Computed values

crystal; case; functional; remark; result
InGaZnO₄ with an amorphous structure; Zn atom (bonded to 4 O at 1.89 to 2.12 Å), undefected host, quenched structure no. 2; r2SCAN; "such values missed their lab check; a learned potential made the glass"; "quadrupole coupling C_Q of ⁶⁷Zn 40.2 MHz; field-gradient asymmetry η 0.78"
methylated a-SiO₂ slab modeling SiOCH, bearing 2.8 Si-CH₃ groups and 1.4 OH groups per nm²; "reaction [C4H12NSi]* + Ru(tmm)(CO)3 → [C4H12NSi]Ru(tmm)(CO)2* + CO (Ru(tmm)(CO)3 = tricarbonyl(trimethylenemethane)ruthenium) at a full inhibitor layer of bis(dimethylamino)dimethylsilane (bound by SiMe2(NMe2)2 + H* → SiC4H12N* + C2H7N; 0.7 per nm²), 1.45 nm² supercell, gas pressure 10 Pa"; transition-state theory on rev-vdW-DF2//r²SCAN+rVV10; "not checked against measurements; an unconfirmed saddle; one patch of a glass that a learned potential made; the slab may have a lower form; with estimated vibrations"; "Arrhenius activation energy of the reaction from the adsorbed state (250 °C) 1.94 eV; log10 of the rate constant of the reaction from the adsorbed state in s⁻¹ (250 °C) -5.6; log10 of the reverse rate constant in s⁻¹ (250 °C) 5.3; log10 of the reaction probability per collision (250 °C) -19.1"